| Compound | Case | Functional | Remark | Result |
|---|---|---|---|---|
| gallium silicate wet-etch step in which aqueous OH⁻ cleaves the Ga–O bond of the model cluster [Ga(OH)<sub>3</sub>-OSi(OH)<sub>3</sub>]⁻ | 3 further explicit waters, etchant at 1 mol/L, hydrolysis | PBE0-D3(BJ)/SMD//B3LYP-D4 | this method missed its lab check; continuum solvation is poor at so high a charge; includes the metal's uptake of water; the metal may hold too few waters; forms with a further bridge, which can be much lower, were left out | Gibbs energy of the transition state relative to the separated reactants (Ga-O breaks, 25 °C) 31.7 kJ/mol |
| the aqueous cleavage of the W-O bond of WO2(OH)-OWO2OH (a cluster model of WO3) by water | 2 further explicit waters, in pure water, hydrolysis | ωB97M-V/C-PCM//B3LYP-D4 | this method missed its lab check; in ωB97M-V/SMD it lies below a neighboring minimum, so is no barrier from that side; includes the metal's uptake of water; the metal may hold too few waters; forms with a further bridge, which can be much lower, were left out | Gibbs energy of the transition state relative to the separated reactants (W-O breaks, 25 °C) -38.5 kJ/mol |
| H<sub>2</sub>O<sub>2</sub>-mediated oxidation of the SiGeSn model compound Si(SiH<sub>3</sub>)(SnH<sub>3</sub>)(OH)–H at the Si–H bond in water | 3 further explicit waters, etchant at 1 mol/L, one-step oxidation | LC-ωPBE-D3(BJ)/SMD//B3LYP-D4 | this method missed its lab check | Gibbs energy of the transition state relative to the separated reactants (Si-O forms, H-O forms, Si-H breaks and O-O breaks, 25 °C) 155.3 kJ/mol |
| aqueous oxidation of the Si-H bond of Si-H at a corner of a ten-atom cage cut from silicon and capped with H, as on a (111) face (a cluster model of silicon) by H2O2 with HCl | 3 further explicit waters, etchant at 1 mol/L, its parts already together, one-step oxidation | ωB97M-V/C-PCM//B3LYP-D4 | this method missed its lab check; probably too high, as this functional overestimates saddles with a long O-O bond | Gibbs energy of the transition state relative to the separated reactants (Si-O forms, H-O forms, Si-H breaks, O-O breaks and 2 H transfers, 25 °C) 139.1 kJ/mol |